r2SCAN+D3(BJ) run on rhombohedral ordered NaGaS0.5Se1.5 (R3m) finished: density of electronic states g(E) within roughly 0.2 eV on either side of the Fermi level = 0.931 states/eV per atom
MS2 run on LuRu2 (Fd-3m) finished: density of electronic states g(E) within roughly 0.2 eV on either side of the Fermi level = 1.014 states/eV per atom